With r2SCAN+rVV10//rev-vdW-DF2, we obtain for CH_ads + O_ads → OH_ads + C_ads on the (100) surface of rhodium (remark: the same calculation in rev-vdW-DF2 missed its lab check) an activation barrier from the separately adsorbed reactants of 1.89 eV. With r2SCAN+rVV10//rev-vdW-DF2, we obtain for the surface reaction Ir(CH₂CHCH₂)₂(ads) + H(ads) → Ir(CH₂CHCH₂)(ads) + CH₃CHCH₂(ads) on Ir(100) (remark: the same calculation in rev-vdW-DF2 missed its lab check; only an estimate, as no saddle converged) an activation barrier from the separately adsorbed reactants of 1.38 eV.